S_Ru at the RuAl(110)/α-quartz SiO2(0001) coincidence interface with O-terminated SiO2, Ru-site substitutional solute 0.2 Å off the interface plane, 1 solute per 1.26 nm², 10:6 surface-cell ratio, 0° in-plane rotation, SiO2 under 1.1% and -1% strain
functional: r²SCAN
remark: not checked against measurements; an idealized interface, with no sites tried inside the SiO2; the partner has distorted; may not be fully relaxed; the host has moments that may be an artifact; the interface was relaxed in a higher electronic state; the solute relaxes over 1 Å off that site
E_seg vs. substitutional solute in bulk RuAl (E_seg < 0: segregation favored): -3.76 eV

Al replacing Ru at the coincidence heterointerface of RuAl(110) and the Ta-terminated (0001) face of WC-prototype TaN, Γ = 1/1.51 nm⁻² (antisite atoms), 6:10 surface-cell registry, azimuthal rotation 24.7°, TaN strained 1.6% and -0.5%
functional: RPBE
remark: not checked against measurements; an idealized interface, with no sites tried inside the TaN
segregation energy at the most stable site, relative to a substitutional site in bulk RuAl (negative = favorable segregation): 0.16 eV